DFT results

[DD-r2SCANH] BrCl3Fr3Na (No. 38): calculated minimum vertical band gap = 6.805 eV, optical transition energy (median) = 13.36 eV
[GW (G0W0@HSE06)] AgCrLiO4 (No. 82), +3.6% uniaxial strain along [001], other dimensions held: calculated minimum vertical band gap = 4.885 eV, optical transition energy (median) = 8.607 eV
[PET-OMat-S (machine-learned potential)] Ti5Pd2 (I4/mmm): wavenumber of the lowest-lying optical phonon at the Brillouin zone centre (negative if imaginary) = 54.81 1/cm
[CHGNet 0.3.0 (machine-learned potential)] lead (Pb) (No. 139) (remark: doubtful): incompressibility = 26 GPa [measured: Pb (phase not stated): bulk modulus = 45.4 GPa (80 K, Murnaghan equation of state, neutron diffraction)]